Q: What does r2SCAN+rVV10 give for the (110) surface of FeRhPdZn (No. 216) (8.4 Å thin film) (remark: doubtful)?
A: The spin polarisation near the Fermi level is -60.42 %.

Task: estimate the r²SCAN result for an As_N center in cubic antiperovskite copper palladium nitride (1/7 substitution).
Answer: substitutional energy 1.1 eV

Q: What does HSE06 give for ordered RbSr₀.₅Ca₀.₅As (No. 115)?
A: The calculated largest gap near EF is 1.724 eV and the calculated gap between the highest occupied and lowest unoccupied levels is 1.724 eV.

Q: What does MACE-MPA-0 (machine-learned potential) give for the (11-20) surface of ScIn2AlN4 (R3m) (4.7 Å film)?
A: The surface energy is 1.7 J/m2.

Task: estimate the HSE06 result for a Pb_Ga center in ordered In₀.₇₅Ga₀.₂₅Sb (No. 121) (1/4 substitution).
Answer: calculated gap between the highest occupied and lowest unoccupied levels 0.000 eV

Task: estimate the PET-OMat-S (machine-learned potential) result for the (010) surface of MnNi₃Ga (No. 15) (12.9 Å thin film).
Answer: surface energy 2.3 J/m2

Task: estimate the rVV10 result for a sheet of MnTa2F12 (P-1) (2 layers).
Answer: largest local magnetic moment (spin contribution) 4.361 μ_B

Task: estimate the r²SCAN result for a (112̄0)-oriented slab of Ba₂MgAu₆Al (approximately 10 Å thick, indexed in the ordered unit cell, with Pt on the outermost Au sites).
Answer: calculated E_gap 0.0 eV